Calculated properties

When the band of the antisymmetric Si-Cl stretch of Cl bonded to Si (one mode per cell) at the reacting site after the step SiH2Cl2(g) → SiHCl2* + H* (at the two atoms of one dimer (bare Si and bare C)) on clean (2 × 1) Si(001) surface (2.4 nm² cell) is calculated with r2SCAN+rVV10 (remark: the product may have lower forms), the harmonic wavenumber is 557 cm^-1.
When the band of the antisymmetric deformation of CH3 bonded to Si (24 modes per cell) on (101) face of α-cristobalite SiO2 bearing 2.4 –OSi(CH3)3 and 2.4 –OH groups per square nanometer (1.6 nm² cell) is calculated with PBEsol (remark: such values missed their lab check in r2SCAN+rVV10; one of several forms of this termination), the intensity-weighted harmonic frequency ΣI_iω_i/ΣI_i is 1385 cm^-1.